When BaVS2O8 (No. 148) is calculated with r2SCAN+U, the B/G ratio is 1.66, the longitudinal acoustic velocity is 5.13 km/s, the shear sound velocity is 2.97 km/s, the average speed of sound is 3.30 km/s, the Debye temp. is 418 K and the κ_min is 1.1 W m-1 K-1.
We ran r2SCAN meta-GGA on AlNi2Ba (No. 59) (remark: metallic, and in good metals electrons carry most of the heat) and found that its B/G ratio is 2.59, its longitudinal acoustic velocity is 3.94 km/s, its shear sound velocity is 1.99 km/s, its average speed of sound is 2.23 km/s, its Debye temp. is 240 K and its κ_min is 0.57 W m-1 K-1.
We ran r2SCAN+U on NiScO4B (No. 26) and found that its B/G ratio is 2.41, its longitudinal acoustic velocity is 7.79 km/s, its shear sound velocity is 4.03 km/s, its average speed of sound is 4.51 km/s, its Debye temp. is 620 K and its κ_min is 1.9 W m-1 K-1.
We ran r2SCAN meta-GGA on Ir9Y2B6 (No. 191) (remark: metallic, and in good metals electrons carry most of the heat) and found that its B/G ratio is 1.86, its longitudinal acoustic velocity is 5.62 km/s, its shear sound velocity is 3.15 km/s, its average speed of sound is 3.50 km/s, its Debye temp. is 435 K and its κ_min is 1.2 W m-1 K-1.